Calculations on gaseous NHBr⁺ (triplet, cation of: bromohydridonitrogen) with ωB97X-D3(BJ) (remark: a ground state's spin is unsure) yield a ZPE of 0.316 eV. With r2SCAN, we obtain for O_i near the a-HfO₂/a-InGaZn₄O₇ interface (2.8 Å into the amorphous InGaZn4O7 from interface 1, bonded to 1 In + 1 O + 1 Zn at charge +1, bonded to 1 Ga + 3 Zn at charge -2) (remark: one site in one model; shallow levels aren't counted; its depth differs with its charge) an energetically favored charge state with the Fermi level at the top of the valence band of amorphous InGaZn₄O₇ of 1 e and a charge state of lowest formation energy at the conduction band minimum of amorphous InGaZn₄O₇ of -2 e. With r2SCAN + T-matrix and Boltzmann transport, we obtain for substitutional magnesium on the carbon site in 4H-silicon carbide (4H host, 1×10²⁰ cm⁻³ of uncharged defects, Mg shifted off the k-type C site, akin to an interstitial next to a vacancy, orientation-averaged) (remark: this method missed its lab check) a phonon thermal conductivity degradation (T = 300 K) of 61 % and a Δ(1/κ) at 300 K of 3.7 m K/kW. Calculations on the reaction [C5H7O2]* + Hf(NMe2)4 → NMe2* + [C5H7O2]Hf(NMe2)3* (Hf(NMe2)4 = tetrakis(dimethylamido)hafnium) at a full inhibitor layer of acetylacetone (enol) (bound by Hacac + OH* → C5H7O2* + H2O; 3.3 per nm²), less one molecule per cell, on amorphous HfO₂ with 6.7 OH/nm² (surface cell area 1.19 nm², p = 10 Pa) with transition-state theory on rev-vdW-DF2//r2SCAN+rVV10 (remark: not checked against measurements; from a constrained structure, not a true saddle; one patch of a glass that a learned potential made; other bonds change too; the constraint may raise the top; the product can fall back, so it assumes a further step that takes 1 s; with estimated vibrations) yield a base-10 logarithm of the per-site net rate in s⁻¹ at 150 °C, assuming no competing reactions of -25.1, a base-10 logarithm of the per-site net rate in s⁻¹ at 250 °C, assuming no competing reactions of -23.1 and a base-10 logarithm of the per-site net rate in s⁻¹ at 350 °C, assuming no competing reactions of -22.7. Calculations on ZrCp2Cl2 adsorbed on bare Cu(111) (adsorbed without dissociation, 1.14/nm²) with r2SCAN+rVV10 yield a shortest Zr_ads–Cu_surf bond distance of 3.18 angstrom, a shortest Cl_ads–Cu_surf bond distance of 2.43 angstrom, a largest change in Zr-Cl bond length on adsorption of 0.223 angstrom and a largest change in Zr-C bond length on adsorption of 0.031 angstrom. Calculations on the reaction WCl5 → WCl4* + Cl* at a full inhibitor layer of acetylacetone (enol) (bound by Hacac → C5H7O2* + ½ H2; 3.4 per nm²), less one molecule per cell, on bare TiN(100) (1.78 nm² cell, gas at 10 Pa) with transition-state theory on rev-vdW-DF2//r2SCAN+rVV10 (remark: not checked against measurements; from a constrained structure, not a true saddle; its electronic state is in doubt; with estimated vibrations) yield a common logarithm of the rate coefficient for the reverse process (per second) at 400 °C of 2.7. With LAK on r2SCAN geometries, we obtain for an O atom (bonded to 2 Ga and 2 Zn; 2.62 Å from the defect) at an O vacancy holding one H (charge +1; as H on metal; the missing O was bonded to 2 Ga and 1 Zn; nearest metals Ga at 1.9 Å, Zn at 1.9 Å, Ga at 2.4 Å, Ga at 2.4 Å and Ga at 3.4 Å) in amorphous mixed oxide of indium, gallium and zinc in the atomic proportions 2:1:1 (remark: such values missed their lab check; a learned potential made the glass; the sign means little, as η is near 1) a ¹⁷O NMR quadrupolar coupling parameter C_Q of 2.47 MHz. With PBE0-D3(BJ) on r2SCAN+rVV10 geometries, we obtain for one CO2 molecule in amorphous SiC:H with a hydrogen content of 42 at.% (simulation cell Si₄₀C₄₄H₆₀) (diffusion bottleneck in a single cell, Si9C9 ring, centred 1.19 Å from the closest atom of the pristine glass, closest contact C···H at 1.90 Å) (remark: not checked against measurements; the glass is a bond-switching model; for the intact gas, which may also react with the glass) an energy barrier for permeation from the gas phase to the highest saddle point on the most favourable path through the glass of 2.06 eV and an E_a for diffusion (highest transition state on the easiest route through the glass vs. the most stable site) of 1.93 eV. With ωB97M(2) with measured sublimation enthalpies and rev-vdW-DF2's formation energy of the solid, we obtain for the reaction Mo((CH3)3CN)2(N(CH3)2)2(g) + 2 SiH4(g) → MoSi2(s) + 2 CH3C(CH2)CH3(g) + 2 CH3NCH2(g) + 3 H2(g) + 2 NH3(g) (remark: the same calculation in ωB97M-V missed its lab check) a reaction enthalpy at 298 K of -0.21 eV. With transition-state theory on optB88-vdW//r2SCAN+rVV10, we obtain for tricarbonyl(cycloheptatriene)molybdenum adsorbed on a full inhibitor layer of acetic acid (bound by AcOH + OH* → C2H3O2* + H2O; 5.4 per nm²) on amorphous Al2O3 with 7.2 OH per nm² (1.11 nm² cell) (remark: not checked against measurements; one patch of a glass that a learned potential made; the reference layer relaxed to a lower form; the slab has a lower form; with estimated vibrations) an Arrhenius E_a for molecular desorption at 250 °C of 0.77 eV, a 150 °C rate constant for desorption as the intact molecule, as log10(k/s⁻¹) of 8.7, a 250 °C rate constant for desorption as the intact molecule, as log10(k/s⁻¹) of 10.5 and a 350 °C rate constant for desorption as the intact molecule, as log10(k/s⁻¹) of 11.7. Calculations on an O atom (bonded to C, and to Ir of the surface) of intact adsorbed acetone on bare Ir(111) slab (coverage 0.98 × 10¹⁴ cm⁻²) with r2SCAN ΔSCF on r2SCAN+rVV10 geometries (remark: not checked against measurements) yield a core-level O 1s binding-energy shift (relative to O bonded to C in gaseous acetone, after adding the adsorbate-free surface's work function) of -0.28 eV, an initial-state part of the O 1s shift (relative to O bonded to C in gaseous acetone, after adding the adsorbate-free surface's work function) of 3.15 eV and a final-state (screening) part of the O 1s shift (relative to O bonded to C in gaseous acetone, after adding the adsorbate-free surface's work function) of -3.43 eV. Calculations on gaseous Co(EtCp) (name: (ethylcyclopentadienyl)cobalt) with B2GP-PLYP-D3(BJ)//ωB97X-D3(BJ) yield a VIE of 6.85 eV. With r2SCAN ΔSCF on HSE06+D3(BJ) geometries, we obtain for a Hf atom (bonded to 7 O at 1.99 to 2.26 Å; 2.2 Å into the amorphous HfO2 from the interface) in a stack of amorphous HfO2 on monolayer WSe2 (remark: atoms' shifts narrowly missed their lab check; one small model of the interface; the frozen core made Hf's shifts 21% too large in test molecules) a Hf 4f BE shift (reference: mean peak position inside the amorphous HfO₂ film) of 0.06 eV. With transition-state theory on HSE06-D3(BJ)//r2SCAN+rVV10, we obtain for the reaction MoCl5 → MoCl4* + Cl* at a full inhibitor layer of (dimethylamino)trimethylsilane (bound by SiMe3(NMe2) → SiC3H9* + C2H6N*; 0.7 per nm²) on dehydrated amorphous SiO₂ with 1.4 free OH groups per nm² and strained, exposed Si atoms (surface cell area 1.45 nm², p = 10 Pa) (remark: not checked against measurements; one patch of a glass that a learned potential made; the product can fall back, so it assumes a further step that takes 1 s; the slab has a lower form; with estimated vibrations) a base-10 logarithm of the per-site net rate in s⁻¹ at 250 °C, assuming no competing reactions of -2.5, a base-10 logarithm of the per-site net rate in s⁻¹ at 400 °C, assuming no competing reactions of -2.9 and a base-10 logarithm of the per-site net rate in s⁻¹ at 550 °C, assuming no competing reactions of -4.7. Calculations on an O atom (bonded to 2 In and 1 Ga; 2.93 Å from the defect) at interstitial H (charge -1; as H on metal; nearest metals Ga at 1.7 Å, Zn at 1.9 Å, Ga at 2.4 Å, Ga at 2.6 Å and Ga at 3.2 Å) in melt-quenched amorphous InGaZnO₄ (quench rate 3 K/ps) with LAK on r2SCAN geometries (remark: such values missed their lab check; a learned potential made the glass; usually not the lowest form at this charge) yield a ¹⁷O NMR quadrupolar coupling parameter C_Q of 4.59 MHz. With HSE06, we obtain for a Si atom (bonded to 1 O at 1.64 Å and 3 Si at 2.30 to 2.33 Å; 2.4 Å into the Si from the interface) in a stack of SiO₂ on (001) silicon under 1.5% in-plane biaxial compression (remark: one small model of the interface) a silicon partial atomic charge (IAO scheme, ground state) of 0.47 e. With PBEsol on HSE06 geometries, we obtain for an O vacancy (charge 0; 1.7 Å into the amorphous SiO2 from the interface; nearest its centre are Si at 1.4 Å, Si at 1.4 Å and O at 2.2 Å) in a stack of a-Al₂O₃/a-SiO₂ stack (remark: atoms' shifts narrowly missed their lab check; one small model of the interface) a defect-induced Si 2p core-level binding energy shift (initial-state approximation, mean of 2 atoms at 1.4 Å from the defect centre) of -0.20 eV, an initial-state contribution to the defect-induced O 1s binding-energy shift of an atom 2.2 Å from the defect's center of 0.14 eV, an initial-state contribution to the defect-induced O 1s binding-energy shift of an atom 2.4 Å from the defect's center of 0.02 eV, an initial-state O 1s core-level shift (CLS) in binding energy due to the defect for a single atom at 2.5 Å from its centre (lower in value of 2 inequivalent sites there) of -0.04 eV, a change in O 1s binding energy on introducing the defect (initial-state model, single atom, higher in value of 2 kinds of site 2.5 Å from the defect centre) of 0.04 eV and an initial-state contribution to the defect-induced O 1s binding-energy shift of an atom 2.6 Å from the defect's center of -0.05 eV. Calculations on a random distribution of silicon vacancies in titanium disilicide [Fddd] (6.2 defects per 100 lattice sites, i.e. 9% of the Si sublattice, static lattice, directionally averaged) with r2SCAN + Kubo-Greenwood on PBEsol geometries (remark: not checked against measurements) yield a residual resistivity ρ_0 of 111 μΩ-cm and a concentration-normalised residual resistivity of the defects of 18 μΩ cm per % of sites. With r2SCAN-D4//ωB97X-D3(BJ), we obtain for gaseous Ni(OH)(acac) (name: (acetylacetonato)(hydroxo)nickel) (remark: not checked against measurements; the double hybrid and the other functionals disagree) a vertical first electron affinity of 0.99 eV. With transition-state theory on rev-vdW-DF2//r2SCAN+rVV10, we obtain for the reaction N-H* + HfCp2Cl2 → N-Hf(C5H5)2Cl* + HCl (HfCp2Cl2 = dichlorobis(cyclopentadienyl)hafnium) at a full inhibitor layer of acetic acid (bound by AcOH + NH2* → C2H3O2* + NH3; 4.3 per nm²), less one molecule per cell, on a-Si₃N₄ with 4.3 NH₂/nm² and 4.3 NH/nm² (surface cell area 1.16 nm², p = 10 Pa) (remark: not checked against measurements; its edge-sharing tetrahedra may be unusually reactive; one patch of a glass that a learned potential made; the slab has a lower form; with estimated vibrations) a log10 of the forward rate constant from the adsorbed state (s⁻¹) at 250 °C of -17.5. With PBE0-D3(BJ)//ωB97X-D3(BJ), we obtain for the gas-phase dissociation In(NMe2)2 → In(NMe2) + NMe2 (remark: not checked against measurements) a bond dissociation energy D_0 of 0.59 eV. With scalar-relativistic r2SCAN, we obtain for an isolated neutral B–Zn atom pair (lowest state found, φ defined by V(r) = (Z_1Z_2e²/4πε_0r)φ(r)) (remark: not checked against measurements) a screening function at an interatomic distance of 1.4 Å of 0.00244, a screening function at an interatomic distance of 1.5 Å of 0.00145, a screening function at an interatomic distance of 1.6 Å of 0.000789, a screening function at an interatomic distance of 1.8 Å of -0.000163 and a screening function at an interatomic distance of 2 Å of -0.000600. Calculations on a surface W atom (bonded to 10 W, and to O of the adsorbate; 0.1 Å above the adsorbate-free surface's top heavy atom; one of 2 alike) beside intact adsorbed MeCHO on bare W(110) slab (coverage 0.88 × 10¹⁴ cm⁻²) with RPBE ΔSCF on r2SCAN+rVV10 geometries (remark: its lab check passed, but had no case like this) yield a binding energy of the W 4f7/2 photoemission line (zero at the Fermi level, calibrated using one measured line) of 31.38 eV and a ΔBE(W 4f7/2) vs. the substrate peak of -0.01 eV. Calculations on Al₂NiY [Cmcm] (structure optimized with r2SCAN, axes chosen so that b > c > a) with r2SCAN + spin-orbit coupling + Boltzmann transport with a constant mean free path (remark: not checked against measurements) yield a transverse orbital magnetoresistance Δρ/ρ at Bλ = 100 T nm (averaged over three axes) of 1.2 %, a transverse orbital magnetoresistance Δρ/ρ at Bλ = 1000 T nm (averaged over three axes) of 31 %, a longitudinal orbital magnetoresistance Δρ/ρ at Bℓ = 100 T nm, averaged over three axes of 0.24 % and a longitudinal orbital magnetoresistance Δρ/ρ at Bℓ = 1000 T nm, averaged over three axes of 6.7 %.